Task: estimate the DFT-HSE06 result for an Al atom (bonded to 3 O at 1.74 to 1.80 Å and 1 N at 1.80 Å; bonded to the added N; 0.4 Å into the amorphous Al2O3 from the interface) at an O vacancy with added N (charge -1; 0.1 Å into the amorphous In3GaZn2O8 from the interface) in a stack of amorphous Al2O3/amorphous In3GaZn2O8 heterostructure (remark: one small model of the interface).
Answer: q_Al (IAO, ground state) 1.25 e